* cubic CuLiO₂ (Fd3̄m, cubic), bands: r2scan, kelvin: 600: r2SCAN+DMFT on the frontier bands at 600 K, paramagnetic paramagnet's gap by DMFT on the frontier bands 2.7 eV, paramagnet's lasting local moment along one axis by DMFT on the frontier bands 2 μB
* monoclinic CoSbOF₃ (C2/m, monoclinic), kelvin: 600: PBEsol+DMFT on the frontier bands at 600 K, paramagnetic paramagnet's gap by DMFT on the frontier bands 4.5 eV, paramagnet's lasting local moment along one axis by DMFT on the frontier bands 3 μB, instantaneous local moment along one axis by DMFT on the frontier bands 3 μB